First-principles data

DFT-PBEsol predicts that N4 Ti3 Zr1 (space group R-3m, #166) has a mean density of states in a window of roughly ±0.2 eV centred on EF of 0.406 states/eV per atom.
r2SCAN+rVV10 predicts that Al1 Ga1 N1 Sb1 (space group P3m1, #156) (remark: doubtful: differences from other cells or methods may come from unequal k-meshes, smearings or other settings; without LO-TO splitting) has a highest phonon wavenumber at q = 0 (without LO–TO splitting) of 686 cm⁻¹.
DFT (LDA) gives As1 Au2 O8 P1 (space group C2, #5) a calculated Eg of 1.64 eV.
optB88-vdW predicts that Sn2S3Se (space group P3m1) (remark: doubtful: it includes the strain energy of another functional's geometry) has a formation energy from the elements of -0.47 eV atom⁻¹.
DFT-PBEsol gives Ga2 N5 Sc2 Y1 (space group R3m, #160) a mh* (harmonic average over directions) of 0.642 m_e.
DFT-r2SCAN predicts that S1 Se3 Ti2 (space group P3m1, #156) (constrained to the Sn₂SSe₃ lattice) (remark: doubtful: the gap is so narrow that the bands may be crossed or inverted) has a calculated Eg of 0.13 eV.
MACE-MPA-0 (machine-learned potential) gives Sr2NbZrO6 (space group P4/mmm) a bulk modulus of 159 GPa.
DFT (LDA) gives BaCaTi2O6 (space group P4/mmm) (P4/mmm order with 33% unlike pairs) a calculated Eg of 1.75 eV.